| compound | space group | system | method | result |
|---|---|---|---|---|
| Al3As2Sb | P63mc | - | DFT-r2SCAN | volume 25.0 Å³ per atom |
| Na2ZrBr6 | Fm-3m | - | r2SCANh | calculated smallest direct gap 3.638 eV |
| AgGeBi | P3m1 | on the lattice of AuGeBi | DFT-r2SCAN | density of states within about 0.2 eV of the Fermi level 0.396 states/eV per atom; mean Fermi velocity 9.296 10⁵ m/s |
| tetragonal La1 Ni2 Si2 | I4/mmm | - | LAK | density of states within about 0.2 eV of the Fermi level 0.738 states/eV per atom |